compound	space group	system	theory	substitution energy [eV]
MoWN2	#194	C_{N}, 1 of 16 replaced	PET-OMAD-S (machine-learned potential)	0.4